{"formula": "O-vacancy defect near the interface of an amorphous Al2O3 film on amorphous InGaZnO4", "case": "interface 1, depth 5.1 Å into a-InGaZnO4, CN(Ga) = 2, CN(Zn) = 2", "xc": "HSE06 hybrid DFT", "remark": "one site in one model; a metastable level; the glass itself may hold the carrier; this method missed its lab check; includes rebonding", "ε_vert(0→+1) − E_VBM(a-InGaZnO4) [eV]": 1.18, "E(q = +1, geometry of q = 0) − E(q = +1, relaxed geometry) [eV]": 1.28, "offset ΔQ of the potential energy minima in the configuration coordinate diagram, +1/0 [amu^½ Å]": 7.8}
{"formula": "extra H atom at an interstitial site near the amorphous SiO2/amorphous InGaZnO4 interface", "case": "site in a-InGaZnO4 at 0.9 Å from interface no. 1, bound to 1 O in the +1 state and to 2 Ga in the -1 state", "xc": "HSE06 hybrid DFT", "remark": "one site in one model; a metastable level; the glass itself may hold the carrier; this method missed its lab check; includes rebonding", "ε_vert(0→-1) − E_VBM(a-InGaZnO4) [eV]": 3.48, "E(q = -1, geometry of q = 0) − E(q = -1, relaxed geometry) [eV]": 1.80, "ε_vert(-1→0) − E_VBM(a-InGaZnO4) [eV]": 0.14, "E(q = 0, geometry of q = -1) − E(q = 0, relaxed geometry) [eV]": 1.54, "offset ΔQ of the potential energy minima in the configuration coordinate diagram, 0/-1 [amu^½ Å]": 10.0}
{"formula": "O-vacancy defect near the interface of an amorphous HfO2 film on amorphous InGaZnO4", "case": "mixed Ga/In/Zn coordination (1/2/1), 6.4 Å inside a-InGaZnO4 from interface 1", "xc": "HSE06 hybrid DFT", "remark": "one site in one model; one charge is only metastable; the defect moves or rebonds away from this site; not converged with the cell's size; a lower structure may be missing; this method missed its lab check; includes rebonding", "ε_vert(+1→+2) − E_VBM(a-InGaZnO4) [eV]": 1.21, "offset ΔQ of the potential energy minima in the configuration coordinate diagram, +2/+1 [amu^½ Å]": 25.1}